Computed values

Compound & Space group & Functional & Result \\
\hline
Ba2ZnGeSi2 & Fmmm, orthorhombic & DFT (r2SCAN) & shear modulus 41.6 GPa; Young's modulus of elasticity 99.4 GPa \\
cubic Ca$_2$RuH$_6$ & Fm$\bar{3}$m & DFT (r2SCAN) & average sound velocity v$_m$ 4.04 km s⁻¹; maximum sound velocity over all directions 6.27 km s⁻¹; minimum sound velocity over all directions 3.46 km s⁻¹; polycrystalline acoustic impedance 20.1 MRayl; Cahill–Watson–Pohl κ$_L$,min at T = 300 K 1.30 W/mK \\